r2SCAN run on ZnIn2 (I4/mcm) finished: electrons per atom (filled shells, Zn 3d) = 10, band centre from the Fermi level (filled shells, Zn 3d) = -7.84 eV, electrons per atom (filled shells, In 5s) = 1.4, band centre from the Fermi level (filled shells, In 5s) = -4.79 eV, electrons per atom (filled shells, In 5p) = 2.1, band centre from the Fermi level (filled shells, In 5p) = -3.70 eV
r2SCAN+rVV10 run on Cs5Ga3Se7 (C2/m, no. 12) finished: electrons per atom (filled shells, Cs 5p) = 6.0, band centre from the valence band top (filled shells, Cs 5p) = -8.08 eV, electrons per atom (filled shells, Ga 4s) = 1.0, band centre from the valence band top (filled shells, Ga 4s) = -6.66 eV, electrons per atom (filled shells, Ga 4p) = 1.8, electrons per atom (filled shells, Se 4p) = 4.8
r2SCAN+rVV10 run on Pb2CdO2F2 (C2/m, no. 12) finished: electrons per atom (filled shells, Pb 6s) = 1.7, band centre from the valence band top (filled shells, Pb 6s) = -5.62 eV, electrons per atom (filled shells, Pb 6p) = 1.1, band centre from the valence band top (filled shells, Pb 6p) = -2.62 eV, electrons per atom (filled shells, Cd 4d) = 9.9, band centre from the valence band top (filled shells, Cd 4d) = -6.69 eV
r2SCAN+rVV10 run on C8H6O3W (P21/c, no. 14) finished: electrons per atom (filled shells, W 5d) = 4.8, band centre from the valence band top (filled shells, W 5d) = -2.33 eV, electrons per atom (filled shells, H 1s) = 0.7, band centre from the valence band top (filled shells, H 1s) = -5.82 eV, electrons per atom (filled shells, C 2p) = 2.6, band centre from the valence band top (filled shells, C 2p) = -5.07 eV
r2SCAN run on Y3CuSiSe7 (P63) finished: electrons per atom (filled shells, Y 4d) = 1.8, electrons per atom (filled shells, Cu 3d) = 9.7, band centre from the valence band top (filled shells, Cu 3d) = -1.77 eV, electrons per atom (filled shells, Si 3p) = 2.3, electrons per atom (filled shells, Se 4p) = 4.7, band centre from the valence band top (filled shells, Se 4p) = -2.64 eV
r2SCAN run on Y6IrS4 (Cmcm, no. 63) finished: electrons per atom (filled shells, Y 4d) = 2.1, band centre from the Fermi level (filled shells, Y 4d) = -3.13 eV, electrons per atom (filled shells, Ir 5d) = 8.0, band centre from the Fermi level (filled shells, Ir 5d) = -2.48 eV, electrons per atom (filled shells, S 3p) = 4.7, band centre from the Fermi level (filled shells, S 3p) = -5.33 eV
r2SCAN+rVV10 run on RbNaReBr6 (P-31c, no. 163) finished: electrons per atom (filled shells, Rb 4p) = 6.0, band centre from the valence band top (filled shells, Rb 4p) = -9.81 eV, electrons per atom (filled shells, Re 5d) = 5.1, band centre from the valence band top (filled shells, Re 5d) = -2.70 eV, electrons per atom (filled shells, Br 4p) = 5.4, band centre from the valence band top (filled shells, Br 4p) = -2.02 eV
r2SCAN run on ordered Ba0.25Ca0.75Mg2 (R3m, no. 160) finished: electrons per atom (filled shells, Ba 5p) = 6.0, band centre from the Fermi level (filled shells, Ba 5p) = -13.90 eV
r2SCAN+U run on KNpF4 (Cmmm, no. 65) finished: electrons per atom (filled shells, F 2p) = 5.6, band centre from the valence band top (filled shells, F 2p) = -5.59 eV
r2SCAN+rVV10 run on Cs2EuAt4 (I4/mmm, no. 139) finished: electrons per atom (filled shells, At 6p) = 5.5, band centre from the valence band top (filled shells, At 6p) = -3.22 eV
r2SCAN run on V12PdSi3 (Pmmm, no. 47) finished: electrons per atom (filled shells, V 3d) = 4.0, band centre from the Fermi level (filled shells, V 3d) = -1.64 eV, electrons per atom (filled shells, Pd 4d) = 9.0, band centre from the Fermi level (filled shells, Pd 4d) = -4.80 eV, electrons per atom (filled shells, Si 3p) = 3.2, band centre from the Fermi level (filled shells, Si 3p) = -3.65 eV
r2SCAN run on Ti6Sn2C (Fm-3m, no. 225) finished: electrons per atom (filled shells, C 2p) = 3.4, band centre from the Fermi level (filled shells, C 2p) = -3.65 eV
r2SCAN+U run on La2CoMnO6 (C2/m) finished: electrons per atom (filled shells, Mn 3d) = 4.8, band centre from the valence band top (filled shells, Mn 3d) = -4.37 eV, electrons per atom (filled shells, O 2p) = 4.9, band centre from the valence band top (filled shells, O 2p) = -3.10 eV
r2SCAN run on La3Y13 (Amm2) finished: electrons per atom (filled shells, La 5d) = 2.5, band centre from the Fermi level (filled shells, La 5d) = -1.06 eV, electrons per atom (filled shells, La 4f) = 0.1, band centre from the Fermi level (filled shells, La 4f) = -0.59 eV, electrons per atom (filled shells, Y 4d) = 2.0, band centre from the Fermi level (filled shells, Y 4d) = -0.91 eV
r2SCAN run on CaSc2Rh3 (P4/mmm) finished: electrons per atom (filled shells, Sc 3d) = 1.8, band centre from the Fermi level (filled shells, Sc 3d) = -2.42 eV, electrons per atom (filled shells, Rh 4d) = 8.6, band centre from the Fermi level (filled shells, Rh 4d) = -2.33 eV
r2SCAN run on HfIr4Zn2Ga (P4/mmm, no. 123) finished: electrons per atom (filled shells, Ga 4s) = 1.2, band centre from the Fermi level (filled shells, Ga 4s) = -8.03 eV, electrons per atom (filled shells, Ga 4p) = 2.6, band centre from the Fermi level (filled shells, Ga 4p) = -4.63 eV
r2SCAN run on ordered Ta0.5Nb2.5Sb (P-4m2, no. 115) finished: electrons per atom (filled shells, Ta 5d) = 4.1, band centre from the Fermi level (filled shells, Ta 5d) = -1.95 eV, electrons per atom (filled shells, Nb 4d) = 4.4, band centre from the Fermi level (filled shells, Nb 4d) = -1.91 eV, electrons per atom (filled shells, Sb 5s) = 1.3, band centre from the Fermi level (filled shells, Sb 5s) = -10.68 eV
r2SCAN run on PbLaO2Cl (P21/m, no. 11) finished: electrons per atom (filled shells, Pb 6s) = 1.8, band centre from the valence band top (filled shells, Pb 6s) = -5.59 eV, electrons per atom (filled shells, Pb 6p) = 1.0, band centre from the valence band top (filled shells, Pb 6p) = -2.29 eV, electrons per atom (filled shells, La 5d) = 1.2, band centre from the valence band top (filled shells, La 5d) = -2.59 eV
r2SCAN run on Cs2AmTe3O12 (R-3m, no. 166) finished: electrons per atom (filled shells, Cs 5p) = 5.9, band centre from the valence band top (filled shells, Cs 5p) = -6.95 eV, electrons per atom (filled shells, Am 6d) = 1.4, band centre from the valence band top (filled shells, Am 6d) = -3.96 eV, electrons per atom (filled shells, Am 5f) = 5.9, band centre from the valence band top (filled shells, Am 5f) = -1.06 eV
r2SCAN+U run on Sr2MoO4 (Immm, no. 71) finished: electrons per atom (filled shells, Mo 4d) = 3.8, band centre from the Fermi level (filled shells, Mo 4d) = -4.38 eV, electrons per atom (filled shells, O 2p) = 5.1, band centre from the Fermi level (filled shells, O 2p) = -4.04 eV
r2SCAN+rVV10 run on C26H46O4 (P-1, no. 2) finished: electrons per atom (filled shells, C 2p) = 2.9, band centre from the valence band top (filled shells, C 2p) = -5.24 eV, electrons per atom (filled shells, H 1s) = 0.7, band centre from the valence band top (filled shells, H 1s) = -5.41 eV, electrons per atom (filled shells, O 2p) = 4.3, band centre from the valence band top (filled shells, O 2p) = -4.61 eV
r2SCAN run on Mn5GeB2 (I4/mcm, no. 140) finished: electrons per atom (filled shells, Mn 3d) = 5.8, band centre from the Fermi level (filled shells, Mn 3d) = -2.52 eV, electrons per atom (filled shells, Ge 4s) = 1.4, band centre from the Fermi level (filled shells, Ge 4s) = -10.04 eV, electrons per atom (filled shells, Ge 4p) = 3.3, band centre from the Fermi level (filled shells, Ge 4p) = -4.20 eV
r2SCAN run on Ti6Pd5Zn (Cmmm, no. 65) finished: electrons per atom (filled shells, Ti 3d) = 2.9, band centre from the Fermi level (filled shells, Ti 3d) = -1.70 eV, electrons per atom (filled shells, Pd 4d) = 9.2, band centre from the Fermi level (filled shells, Pd 4d) = -3.81 eV, electrons per atom (filled shells, Zn 3d) = 9.9, band centre from the Fermi level (filled shells, Zn 3d) = -7.33 eV
r2SCAN run on Ti3Mo2Pt (Cmmm, no. 65) finished: electrons per atom (filled shells, Ti 3d) = 2.8, band centre from the Fermi level (filled shells, Ti 3d) = -1.78 eV, electrons per atom (filled shells, Mo 4d) = 5.5, band centre from the Fermi level (filled shells, Mo 4d) = -1.80 eV, electrons per atom (filled shells, Pt 5d) = 8.8, band centre from the Fermi level (filled shells, Pt 5d) = -4.34 eV